{"formula": "β-Si3N4", "sg": "P63/m", "case": "Mg on Si's site next to a vacancy of N, charge -1, on the N site with 3 Si at 1.73 Å", "xc": "r²SCAN", "remark": "such values missed their lab check; the frozen core may make Si's shifts 10 to 20% too large", "initial-state Si 2p core-level shift (CLS) in binding energy vs. pristine bulk, mean over 2 atoms 2.2 Å from the defect centre [eV]": 0.00, "initial-state Si 2p core-level shift (CLS) in binding energy vs. pristine bulk, mean over 2 atoms 3.1 Å from the defect centre [eV]": -1.05, "Si 2p binding energy shift relative to defect-free bulk in the initial-state approximation (single atom 3.4 Å from the defect centre) [eV]": -0.95, "initial-state Si 2p core-level shift (CLS) in binding energy vs. pristine bulk, mean over 2 atoms 3.7 Å from the defect centre [eV]": -1.01}
{"formula": "monoclinic (P21/c) HfO2 with B on 12.5% of the cation sites and compensating vacancies on 3.12% of the O sites", "case": "stress-free, one quasi-random Hf28B4O62 cell", "xc": "r²SCAN+rVV10", "mean Bader net atomic charge on boron [e]": 2.43, "mean Bader net atomic charge on hafnium [e]": 2.72, "mean Bader net atomic charge on oxygen [e]": -1.39}
{"formula": "the gas-phase dissociative electron attachment e⁻ + MoOBr → MoO⁻ + Br", "xc": "CCSD(T)//ωB97X-D3(BJ)", "remark": "not checked against measurements; some of this molecule's thresholds have a large triples correction; a ground state's spin is unsure", "thermodynamic energy threshold E_thr at 0 K [eV]": 2.89}
{"formula": "elementary step AlH3* + * → AlH2* + H* on θ-CuAl2(001) with Al termination", "xc": "r²SCAN+rVV10//rev-vdW-DF2", "remark": "this method puts whole depositions too far uphill", "ΔE of reaction with adsorbates at infinite separation [eV]": 0.26}
{"formula": "clean NiAl(110) surface", "case": "C atom (bonded to 3 H and S) of intact adsorbed MeSH, adsorption density 1.08 nm⁻²", "xc": "RPBE ΔSCF on r²SCAN+rVV10 geometries", "remark": "not checked against measurements", "core-level C 1s binding-energy shift (relative to C bonded to 3 H and S in gaseous MeSH, after adding the adsorbate-free surface's work function) [eV]": -1.69}
{"formula": "adsorbate-free Al (111) facet", "case": "surface Al atom (bonded to 5 Al, and to Cl and Mo of the adsorbate; 1.4 Å above the adsorbate-free surface's top heavy atom; one of 3 alike) beside the adsorbed product of the step MoCl4* → MoCl3* + Cl* (earlier: MoCl5 dissociates at its bond to Cl), adsorption density 0.91 nm⁻²", "xc": "RPBE ΔSCF on r²SCAN+rVV10 geometries", "remark": "its lab check passed, but had no case like this; the product may have lower forms", "Al 2p3/2 core-level binding energy (CLBE, Fermi-level reference, aligned to one measured peak) [eV]": 73.05, "Al 2p3/2 chemical shift referenced to the substrate's own Al 2p3/2 line [eV]": 0.41}
{"formula": "bare (111) face of copper", "case": "reaction SiMe3(NMe2) → C5H14NSi* + H* (by C-H scission; SiMe3(NMe2) = (dimethylamino)trimethylsilane), 0.88 nm² periodic slab model", "xc": "r²SCAN+rVV10", "remark": "not checked against measurements", "reaction energy to the adsorbed products, relative to the separated reactants [eV]": -0.37}
{"formula": "HF2⁻-induced Si–Si cleavage of SiH2(OH)-SiH2SiH3 in water (cluster model for Si)", "case": "plus 3 explicit H2O, etchant conc. 1 M, proceeding associatively", "xc": "PBE0-D3(BJ)/SMD//B3LYP-D4", "remark": "this method missed its lab check", "Gibbs free energy of association of the separated reactants into the reactant complex at 25 °C [kJ/mol]": 17.8, "Gibbs free energy of the first transition state (Si-F bond formation) relative to the separated reactants at 25 °C [kJ/mol]": 53.6, "free-energy difference at 25 °C (first intermediate, an adduct, minus separated reactants) [kJ/mol]": 35.0, "relative Gibbs energy of TS2 (Si-Si cleavage, 25 °C, separated reactants = 0) [kJ/mol]": 57.9, "relative free energy of the bond-cleaved second intermediate bearing a new group on its center (25 °C, sum of isolated reactants set to zero) [kJ/mol]": 44.0, "Gibbs free energy change at 25 °C from the separated reactants to the third transition state (2 H transfers) [kJ/mol]": 47.7}